## M-phase (P21/c) HfO2 (001) film with 6 layers of metal ions and vacuum on both sides, unpassivated slab, 2×1 in-plane supercell, 1 Ba in place of Hf and 1 missing O per 53 Å², dopants in the second cation plane
PBEsol on r2SCAN+rVV10 geometries results
remark: the same calculation in r2SCAN+rVV10 missed its lab check
segregation energy from the film's middle (negative if favorable): -1.415 eV per Ba